LAK on r²SCAN geometries predicts that an O atom (bonded to 3 In and 1 Zn; 3.68 Å from the defect) at an O vacancy (charge +2; the missing O was bonded to 3 In and 1 Ga; nearest metals Ga at 2.1 Å, In at 2.4 Å, In at 2.4 Å, In at 2.6 Å and In at 3.1 Å) in a-InGaZnO4 at a low density of 5.53 g/cm³ (remark: such values missed their lab check; a learned potential made the glass) has a ¹⁷O QCC (C_Q) of -0.96 MHz.